| crystal | case | method | remark | O 1s binding energy shift in the initial-state approximation, relative to the O mean in the pristine film [eV] | defect-induced initial-state shift in the O 1s binding energy of the same atom [eV] |
|---|---|---|---|---|---|
| glassy InGaZnO<sub>4</sub> | O atom (of a hydroxyl; neighbours Ga at 1.86 Å (which has 4 O), Zn at 2.04 Å (4 O), Zn at 2.48 Å (5 O); H at 0.985 Å; 0.99 Å from the defect) at interstitial H (charge +1; as a hydroxyl; nearest metals Zn at 2.3 Å, Ga at 2.5 Å, Zn at 2.6 Å, Ga at 2.7 Å and Zn at 3.4 Å) | r2SCAN | not checked against measurements; a learned potential made the glass; without the cell's charged background, about 0.2 eV higher per unit of positive charge; with the core hole its sign may differ | 0.80 | 1.49 |